Simulation summary

DFT-PBE predicts that InAl₂PAs₂ (space group Imm2, No. 44) ((010)-plane biaxial strain: +2.4%, cell clamped out of plane) has a mean distance to the nearest neighbour of 2.476 Å, a shortest distance from P to its first shell of neighbours of 2.405 Å and a longest distance from P to its first shell of neighbours of 2.619 Å.
DFT-PBEsol predicts that Bi₂InGaO₆ (space group P-6m2, No. 187) has a hole mass (harmonic mean over directions) of 1.321 m_e.
mBJ gives Li2ZnTiH8 (space group P-1) a computed smallest direct gap of 2.091 eV.
DFT-PBEsol predicts that cubic caesium hexafluoroaluminate (remark: without LO-TO splitting) has a highest zone-center phonon of 548 cm⁻¹.
DFT-PBEsol predicts that SrTiNi₂Bi₂ (space group R3m, No. 160) has a formation energy of -0.39 eV per atom.
DFT-PBE gives Sr₂IrO₂S₂ (space group I4/mmm, No. 139) a magnetic moment of 0.12 μB per atom.
DFT (r2SCAN) gives B2 ScAl (space group Pm-3m, No. 221) ((111) biaxial strain, ε = +4.5%) a density of states within about 0.2 eV of the Fermi level of 0.448 states/eV per atom, a mean Fermi velocity of 4.914 10⁵ m/s, an energy relative to the unstrained cell of 47.73 meV/atom and a mean in-plane stress, positive in tension of 8.152 GPa.
DFT-PBEsol predicts that BaVO₂S (space group Pmm2, No. 25) has a longest distance from S to its first shell of neighbours of 2.342 Å.
RPBE predicts that NbTa₅IrPt (space group Pmm2, No. 25) ((100) biaxial strain, ε = +2%) has a computed band gap of 0.00 eV.
MACE-MPA-0 (machine-learned potential) predicts that W₂IrNi (space group Pmm2, No. 25) (remark: without LO-TO splitting) has a highest zone-center phonon of 181 cm⁻¹.
AM05 predicts that lead hafnium oxide (PbHfO₃) (space group Amm2, No. 38) (remark: doubtful: it includes the strain energy of another functional's geometry) has an energy relative to the Pm-3m structure of -33.46 meV/atom.
DFT-PBEsol predicts that Sr₂NbSnO₆ (space group P4/mmm, No. 123) has a formation energy of -2.58 eV per atom.